Simulation summary

## clean (001) surface of C54-TiSi2, tetrakis(dimethylamido)hafnium adsorbed on a full inhibitor layer of butanethiol (bound by BuSH → C4H9S* + H*; 5.1 per nm²), less one molecule per cell,, surface cell area 1.57 nm²
transition-state theory on rev-vdW-DF2//r2SCAN+rVV10 results
remark: not checked against measurements; the slab has a lower form; with estimated vibrations
log10 of the first-order rate constant for molecular desorption in s⁻¹ at 150 °C: 12.3

## NiSi (space group Pnma), Ti migration by the vacancy mechanism, on Ni's site, paired with a vacancy of Ni, axes b < a < c
DFT-r2SCAN results
Bader atomic charge of titanium in the transition-state configuration: 1.28 e
m_Ti at the TS: 0.0 Bohr magnetons
V_rel (saddle point): 8.6 Å3
minimum Ti-Si distance at the transition state: 2.45 Å
minimum Ti-Ni distance at the transition state: 2.70 Å

## gas-phase reaction Bi(SMe)3 → Bi(SMe)2 + SMe
PBE0-D3(BJ) results
remark: not checked against measurements
ΔH_diss(298 K) of the bond: 210.7 kJ/mol
ΔrS(298 K, 1 bar): 167 J/(mol K)

## one oxygen atom introduced into the amorphous W4N structure, mean of the per-cell values
r2SCAN on a learned potential's geometries results
remark: a learned potential made the glass
mean hop length along the easiest endless path: 1.5 Å

## diamond-structure C asymmetric tilt GB (Σ = 3, GB planes (55-1) and (117), tilt axis [1-10])
DFT-HSE06 results
remark: not checked against measurements; may not be converged; the boundary was relaxed in a higher electronic state
ideal work of separation: 8.78 J/m^2

## H-transfer step from adsorbed Rh(CH2CHCH2) to the Rh(111) surface, Rh(CH2CHCH2)* → Rh(CH2CHCH)* + H*
rev-vdW-DF2 results
remark: this method puts whole depositions too far uphill
reaction energy E_rxn, non-interacting separate adsorbates: -0.21 eV

## the reactant complex of the gas-phase ligand exchange Rh(CH2CHCHCH2)Cp + Al(CH3)3 → Rh(CH2CHCHCH2)(CH3) + Al(CH3)2Cp, singlet
PW6B95-D3(BJ)//ωB97X-D3(BJ) results
remark: not checked against measurements
H − H(separated reactants) at 298 K: -48.7 kJ/mol

## clean Cu(111) surface, reaction [C4H10O3P]* + MoO2Cl2 → Cl* + [C4H10O3P]MoO2Cl* at a full inhibitor layer of butylphosphonic acid (bound by BuPO3H2 → PC4H10O3* + ½ H2; 5.4 per nm²), in-plane cell area 1.48 nm², pressure of the gas 10 Pa
transition-state theory on r2SCAN+rVV10 results
remark: not checked against measurements; a chelated product may be lower; a higher saddle may lie on the way; from a constrained structure, not a true saddle; the top may be a constrained point on the way into the layer; with estimated vibrations
log10(k_rev/s⁻¹) at 400 °C: 5.3

## SiC (space group F-43m), C_Si at the (110) APB, after a lateral shift from the ideal structure, charge state 0
DFT-r2SCAN results
remark: not checked against measurements; the reference site may not be converged
segregation energy at the site closest to the fault plane (negative = bound): -1.769 eV

## formation of the H2O⁺/BH⁻ ion pair in electron collisions with free BH(OH2) molecules
ωB97M-V//ωB97X-D3(BJ) results
remark: not checked against measurements; a structure keeps a stray imaginary mode; the neutral has a lower form
thermochemical onset at 0 K: 12.68 eV

## Be-doped monoclinic Hf0.5Zr0.5O2 (P21/c) with Be on 6.25% of cation sites and charge-compensating vacancies on 3.12% of O sites, stress-free, Hf15Zr15Be2O62 SQS supercell, one configuration
DFT-r2SCAN results
remark: not checked against measurements
orientationally averaged ε∞: 4.52

## protolytic elimination of HCl from TiCl4 + CH3OH to form Ti(CH3O)Cl3 in the gas phase
ωB97X-D3(BJ) results
reaction entropy ΔSr (298 K, 1 bar): 4.7 J/(mol K)
ΔZPE of reaction: -11.0 kJ/mol

## Al3Sc (space group Pm-3m), Ni on Al's site at the superlattice intrinsic stacking fault on (111), with a shift of 1/3[-1-12]
PBEsol on r2SCAN geometries results
remark: not checked against measurements; the reference site may not be converged
segregation energy at the site closest to the fault plane (negative = bound): -0.210 eV

## the aqueous half-reaction [WO(OH)2(H2O)3]²⁺ + e⁻ ⇌ [WO(OH)2(H2O)3]⁺
r2SCAN-D4/SMD//B3LYP-D4 with no outer waters and a literature proton hydration energy results
remark: the same calculation in ωB97M-V/SMD missed its lab check; the method's mean absolute error on like measurements is 0.26 V
standard potential E° vs. SHE: 0.18 V

## amorphous InGaZnO_x (In/Ga/Zn molar ratio 10/1/1), In atom (bonded to 6 O; 3.96 Å from the defect) at interstitial H (charge +1; as a hydroxyl; nearest metals Zn at 2.2 Å, In at 2.6 Å, In at 2.7 Å, In at 2.8 Å and In at 2.9 Å)
DFT-r2SCAN results
remark: not checked against measurements; a learned potential made the glass; without the cell's charged background, about 0.2 eV higher per unit of positive charge; with the core hole its sign may differ
initial-state In 1s binding energy relative to the average for indium in the defect-free film: -0.76 eV
initial-state contribution to the In 1s binding energy shift, referenced to the same atom with no defect present: 0.03 eV

## amorphous InGaZnO_x (In/Ga/Zn molar ratio 3/1/1), In atom (bonded to 5 O at 2.06 to 2.20 Å), melt-quench model no. 3, without defects
DFT-r2SCAN results
remark: such values missed their lab check, which had only other elements; a learned potential made the glass
C_Q (e²qQ/h) of ¹¹⁵In: -198 MHz
asymmetry ηQ of the quadrupole coupling tensor: 0.71

## the reaction CCHCHCHCHC* + O* → CCHCHCCHC* + OH* on Ru(10-11)
RPBE//rev-vdW-DF2 results
remark: not checked against measurements
reaction energy E_rxn, non-interacting separate adsorbates: 0.14 eV

## Si(100)-(2×1), with one Cl on each dimer atom, etch step (*Si)2SiCl2 + HF(g) → (*Si)SiCl2F + *SiH (HF breaking the Si-Si back bond; once the site has reacted with 1 Cl2), 1.18 nm² cell
r2SCAN+rVV10 results
remark: includes the strain of a crowded layer
new Si-F bond length in the product: 1.59 Å
new Si-H bond length in the product: 1.48 Å

## fully oxygen-covered TiN(111), with the O adatoms extending the N sublattice and a third of them carrying H, N atom (in C6H19N2Si, which has no bond to the surface; bonded to H, 2 C and Si; donating an H bond to O) of reacted SiMe2(NMe2)2 (turned into C6H19N2Si (with H from the slab, with no bond to the surface)), adsorbed at a surface density of 1.08 × 10¹⁴ per cm²
r2SCAN ΔSCF on r2SCAN+rVV10 geometries results
remark: not checked against measurements; an idealized termination; other products may be lower; the hole is probably overscreened in this small cell; a charge-transfer final state, so the main line may lie higher
N 1s core-electron binding energy shift (ΔCEBE) from N attached to 2 C and one Si in an isolated SiMe2(NMe2)2 molecule after adding the work function of the surface without adsorbate: 1.93 eV
final-state (screening) part of the N 1s shift (relative to N bonded to 2 C and Si in gaseous SiMe2(NMe2)2, after adding the adsorbate-free surface's work function): -1.38 eV

## hydrolytic cleavage of the tin–oxygen bond of the SnO2 model compound Sn(OH)3-OSn(OH)3 by H3O⁺ in aqueous acid, 1 further explicit water, etchant at 1 mol/L, hydrolysis
r2SCAN-D4/SMD//B3LYP-D4 results
remark: this method missed its lab check; the metal has fewer neighbors than in many solids, so may react far more easily than its film; the metal may hold too few waters; with so few waters the separated reactants lie too high, so the etchant seems too reactive; ωB97M-V's barriers on metals are below measured ones; forms with a further bridge, which can be much lower, were left out
Gibbs energy of activation at 25 °C taken as the largest increase from the reactants or any preceding minimum: 39.5 kJ/mol
log10 of the per-bond transition state theory rate in s⁻¹ at 25 °C in 1 M etchant: 5.9

## β-Si3N4(0001) slab terminated by 6.0 NH2 and 6.0 NH per square nanometer of surface, C atom (in C5H15N2Si; bonded to 3 H and N; one of 4 alike) of the adsorbed product of the step N-H* + SiMe2(NMe2)2 → N-SiMe(NMe2)2* + CH4, adsorbed at a surface density of 0.67 × 10¹⁴ per cm²
r2SCAN+rVV10 results
remark: the product may have lower forms
smallest bond length d(C–H): 1.09 Å
C-H bond length (max): 1.10 Å
carbon–nitrogen bond length: 1.45 Å
height z (z = 0 at the top heavy atom of the adsorbate-free surface): 2.4 Å

## aniline adsorbed on bare GaN(10-10), coverage 1.01 per nm², intact
RPBE-D3//r2SCAN+rVV10 results
remark: not checked against measurements
E_slab+ads − E_slab − E_ads,free: -1.74 eV

## delta′-Al3Li (space group Pm-3m), r2SCAN structure
DFT-HSE06 results
Sharvin conductance per unit area through the (001) plane: 0.903 ×10¹⁵ S/m²
Sharvin conductance per unit area through the (110) plane: 0.915 ×10¹⁵ S/m²
Sharvin conductance per unit area through the (111) plane: 0.889 ×10¹⁵ S/m²

## interstitial O in a non-crystalline In-Ga-Zn mixed oxide (In:Ga:Zn = 4:1:1 by moles of metal), peroxo species when q = 0, r(O–In) = 2.22, 2.30, 2.30 Å and, for the partner atom, r(O′–In) = 2.16, 2.17 Å
DFT-r2SCAN results
remark: a learned potential made the glass; not checked against measurements, and a related check on crystals missed; one site in one model; includes a lasting rearrangement of the glass
trap level Et − Ev (0/2-): 0.71 eV

## amorphous InGaZnO4 (cooled at 270 K/ps), In atom (bonded to 5 O; 3.85 Å from the defect) at interstitial H (charge -1; as H on metal; nearest metals Ga at 1.6 Å, Zn at 2.3 Å, Zn at 2.5 Å, In at 3.1 Å and Ga at 3.1 Å)
HSE06 on r2SCAN geometries results
remark: such values missed their lab check, which had only other elements; a learned potential made the glass; usually not the lowest form at this charge
C_Q (e²qQ/h) of ¹¹⁵In: -296 MHz

## Hf–N bond scission by HF(aq) in the Hf(OH)3-NH2 cluster model of an oxidized Hf nitride surface, 3 additional explicit H₂O, etchant at 1 mol L⁻¹, path starting with binding of the new group at the metal center
ωB97M-V/SMD//B3LYP-D4 results
remark: this method missed its lab check; the metal has fewer neighbors than in many solids, so may react far more easily than its film; the metal may hold too few waters; ωB97M-V's barriers on metals are below measured ones
gas-phase electronic term ΔE‡_gas of the Gibbs energy of activation at 25 °C: 58.7 kJ/mol
continuum solvation contribution to ΔG‡ at 25 °C: -2.8 kJ/mol
zero-point energy contribution to the Gibbs free energy of activation at 25 °C: 1.0 kJ/mol
thermal enthalpy contribution to the Gibbs free energy of activation at 25 °C: -2.2 kJ/mol
activation entropy term −TΔS‡ at 25 °C: 3.9 kJ/mol

## single N2 molecule in an interstitial position in amorphous 1:1 In-Ga oxide, at a site beside a void where it rests at charge 0 as an N2 molecule, with N bonded to In at 2.60 Å, and N bonded to Ga at 2.28 Å, Fermi level at the conduction band minimum, against N2 gas
DFT-HSE06 results
remark: a learned potential made the glass; not checked against measurements; without dispersion; one site in one model
charged-state formation energy (q = 0): 0.86 eV

## vacant O site with 2 N occupying 2 adjacent O sites, near the amorphous Al2O3/amorphous InGaZnO4 interface, 0.4 Å into the a-Al2O3 from interface 2
DFT-r2SCAN results
remark: one site in one model; one charge is only metastable; the defect moves or rebonds away from this site; includes a wider rearrangement of the stack; an unsure charge correction; the same calculation in HSE06 missed its lab check
(+2/+1) charge transition level above the a-InGaZnO4 VBM: 1.79 eV
(+2/0) charge transition level above the a-InGaZnO4 VBM: 1.83 eV

## CH3CH2CH2CH on Mo(110)
rev-vdW-DF2 results
adsorbate net charge from Bader charge analysis: -0.78 e
work-function difference between the surface with and without the adsorbate, one adsorbate per 1.12 nm²: -0.62 eV
highest-frequency harmonic mode of the adsorbate: 3015 cm⁻¹

## amorphous InGaZnO_x (In/Ga/Zn molar ratio 1/1/2), O atom (bonded to 1 Ga and 3 Zn; 2.91 Å from the defect) at interstitial H (charge -1; as H on metal; nearest metals Zn at 1.7 Å, In at 1.9 Å, Zn at 2.3 Å, Zn at 2.9 Å and Ga at 3.1 Å)
LAK on r2SCAN geometries results
remark: such values missed their lab check; a learned potential made the glass; usually not the lowest form at this charge; includes a lasting rearrangement of the glass; the sign means little, as η is near 1
C_Q (e²qQ/h) of ¹⁷O: -1.13 MHz

## gas-phase ion-pair formation e⁻ + WOCl4(NCMe) → WOCl4⁻ + MeCN⁺ + e⁻, NCMe: acetonitrile
r2SCAN-D4//ωB97X-D3(BJ) results
remark: not checked against measurements
thermochemical onset at 0 K: 8.99 eV

## CuCl2(001), ligand transfer Cl* + H(Me2amd) → Me2amd* + HCl (Me2amd = N,N'-dimethylacetamidinate), which hands Me2amd to a top Cu atom (originally bonded to 4 Cl), 1.67 nm² cell
rev-vdW-DF2//r2SCAN+rVV10 results
remark: not checked against measurements; a lower magnetic state may exist; a surface atom is also pulled from its site; its electronic state is in doubt
energy change from the separated reactants to the products as adsorbed, desorption not included: 0.84 eV